Calculated properties

1. Sr3Cu2O5 in Cmmm: HSE06 theoretical bandgap energy 0.00 eV
2. hexagonal PbHgBa in P6_3/mmc: SevenNet-0 (machine-learned potential) Hill-averaged shear modulus G_H 9.35 GPa, VRH-averaged elastic modulus E 25.06 GPa, elastic constant C11 42.05 GPa, elastic constant C12 25.78 GPa, elastic constant C13 18.76 GPa, elastic constant C33 30.54 GPa
3. trigonal discandium carbide in P-3m1, -2.25% biaxial strain in the (0001) plane: HSE06 theoretical bandgap energy 0.00 eV
4. orthorhombic Co2Ru4NbTa in Pmm2: TM (remark: doubtful: it includes the strain energy of another functional's geometry) enthalpy of formation -0.15 eV/atom
5. monoclinic NiFeCaSi2 in C2: vdW-DF2 DOS near E_F (about ±0.4 eV) 0.593 states/eV per atom
6. orthorhombic Ir2TaYSb2 in Pmn2_1: mBEEF (remark: doubtful: it includes the strain energy of another functional's geometry) enthalpy of formation -0.88 eV/atom
7. Cu3AgTiTe4 in I222: GLLB-SC electron effective mass m* 0.77 m_0
8. monoclinic C2H4N2Se2 in P2_1/c, on the lattice of C2H4N2S2: DD-RSH-CAM+SOC theoretical direct gap E_g,dir 3.511 eV
9. ThCr2Si2-type Co2SmP2, +1.6% uniaxial strain along [001], other dimensions held: BEEF-vdW DOS near E_F (about ±0.2 eV) 1.698 states/eV per atom, spin polarization P close to the Fermi level 71.26 %, max. atomic spin moment m_s 5.428 Bohr magnetons, E_strained − E_unstrained 0.643 meV atom⁻¹, uniaxial stress σ (positive in tension) 0.892 GPa
10. triclinic ordered Zr0.5Ti1.5B in P1, P1 order with 41% unlike pairs: HSE06 theoretical bandgap energy 0.00 eV
11. Y2CrPt3Si4 in P-4m2: PBEsol net spin moment 0.21 Bohr magnetons per atom
12. monoclinic iron diselenide in C2/m: GAM (remark: doubtful: the gap is so narrow that the bands may be crossed or inverted) theoretical direct gap E_g,dir 0.289 eV
13. tetragonal Cu5Co3 in P4mm: r2SCAN enthalpy of formation 0.08 eV/atom
14. monoclinic As4Se2S3 in C2/c: MGGAC (remark: doubtful) extinction coefficient at 589 nm 0.289
15. monoclinic TCNE in P2_1/c, +0.8% biaxial strain in the (010) plane: DD-RSH-CAM theoretical direct gap E_g,dir 4.569 eV
16. trigonal CNb2 in P-3m1: LDA+SOC DOS near E_F (about ±0.2 eV) 0.486 states/eV per atom, Fermi velocity averaged over the Fermi surface 2.894 10⁵ m/s
17. K2LaRuO6 in Fm-3m: SCAN average volume per atom 15.2 Å3/atom
18. tetragonal Cd5TiSc4 in P4/mmm: MACE-MPA-0 (machine-learned potential) min. optical phonon freq. at Γ (imag. as negative) 53.93 cm^-1
19. monoclinic bismuth diselenide in C2/m, +1.5% biaxial strain in the (001) plane, other dimensions held: rev-vdW-DF2 (remark: doubtful) electron effective mass m* 0.19 m_0
20. hexagonal Co3Ti3GeSi2 in P-6, -1.5% uniaxial strain along [0001]: r2SCAN DOS near E_F (about ±0.2 eV) 0.740 states/eV per atom, E_strained − E_unstrained 2.161 meV atom⁻¹, uniaxial stress σ (positive in tension) -3.180 GPa
21. rhombohedral CdPb4S4Se in R3m: r2SCAN enthalpy of formation -0.67 eV/atom
22. monoclinic AgCuSbO3 in Pc: PBEsol average volume per atom 13.1 Å3/atom
23. triclinic GaInB2As4 in P1, -0.75% biaxial strain in the (001) plane: SevenNet-0+D3(BJ) (machine-learned potential) average volume per atom 18.2 Å3/atom
24. tetragonal Sn4HgPt3Ba2 in P-4m2: r²SCAN+D3(BJ)+SOC average volume per atom 24.6 Å3/atom